DFT results

crystal	space group	case	theory	remark	result
hydrogenated amorphous carbon (a-C:H) with 36% H (modelled as C96H54)	-	one Kr atom, at one cell's lowest site, centred 2.79 Å from the nearest atom of the undisturbed glass, closest contact Kr to H 2.81 Å	r2SCAN on r2SCAN+rVV10 geometries	not checked against measurements; the glass is a bond-switching model	solution energy (from the free gas, negative if bound) -0.04 eV
WN	Pm-3m	Al on W's site	RPBE on r2SCAN geometries	not checked against measurements	solution energy (against bulk Al and bulk W) 0.68 eV
AlIr	Pm-3m	sulfur trapped by the aluminum vacancy, 6 Ir and 2 Al around the S atom, energy to form the vacancy counted, S2 gas as the S source, removed Al placed in a pure Al reservoir	PBEsol on rescaled r2SCAN geometries	not checked against measurements; the real crystal is probably full of vacancies, unlike this ideal one	solution energy (without zero-point energy) 3.47 eV; solution energy (with zero-point energy from r2SCAN) 3.50 eV
extra Mg atom in FSG dielectric (SiOF) (7% F)	-	total charge +1, EF halfway between the band edges, sample mean over cells with the metal at each cell's lowest-energy site	r2SCAN+rVV10 on r2SCAN geometries	not checked against measurements; the glass is a bond-switching model	solution energy (against bulk Mg) 0.38 eV; solution energy (against a free Mg atom) -1.43 eV
NiSi	Pnma	Ni-site Fe (Fe_Ni), rich limits from the elemental reference phases or the onset of spontaneous vacancy formation, neglecting secondary compound phases	RPBE on r2SCAN geometries	not checked against measurements	solution energy (Ni-rich, Fe from bulk Fe) 0.11 eV; solution energy (Si-rich, Fe from bulk Fe) -0.82 eV
CoSi2	Fm-3m	Co-site Ag (Ag_Co), rich limits from the elemental reference phases or the onset of spontaneous vacancy formation, neglecting secondary compound phases	PBEsol on r2SCAN geometries	not checked against measurements	solution energy (Co-rich, Ag from bulk Ag) 2.89 eV; solution energy (Si-rich, Ag from bulk Ag) 1.15 eV
Al2Cu	I4/mcm	Br in an interstitial position (Br_i), most stable site, Br next to 4 Al and 4 Cu, host Al displaced off the lattice sites, Br taken from Br2 gas	r2SCAN+rVV10 on rescaled r2SCAN geometries	not checked against measurements; the small cell strains the interstitial, raising its energy	solution energy (without zero-point energy) 2.43 eV; solution energy (with zero-point energy from r2SCAN) 2.45 eV
phosphosilicate glass with one P to eight Si (modelled as Si32P4O74)	-	one CO2 molecule, at one cell's lowest site, centred 2.78 Å from the nearest atom of the undisturbed glass, closest contact C to O 2.82 Å	PBE0-D3(BJ) on r2SCAN+rVV10 geometries	not checked against measurements; the glass is a bond-switching model	solution energy (from the free gas, negative if bound) -0.43 eV